Calculated properties

Within TASK, Ga substituting for Si near the SiO2/Al0.25Ga0.75N interfaces on both polar faces (within amorphous SiO2, 2.3 Å from interface 1 (Al0.25Ga0.75N (0001), metal face, against SiO2), 4 O neighbours at the site) (remark: one site in one model; shallow levels aren't counted) is found to have a lowest-energy charge state over the entire Al0.25Ga0.75N bandgap of -1 e.